hybrid DFT (HSE06) run on wurtzite AlN alloyed with Sc at 37.5% of the cation sites, cell and ions relaxed to zero stress, single Al30Sc18N48 SQS cell (remark: this method missed its lab check) finished: theoretical band gap (counting any defect levels) = 4.6 eV
HSE06 on r²SCAN+rVV10 geometries run on tetragonal (P42/nmc) Hf0.5Zr0.5O2 with Ba on 9.38% of the cation sites and compensating vacancies on 4.69% of the O sites, stress-free, one quasi-random Zr15Hf14Ba3O61 cell (remark: not checked against measurements; the tetragonal cell is distorted, and is tetragonal only on average) finished: theoretical band gap (counting any defect levels) = 5.5 eV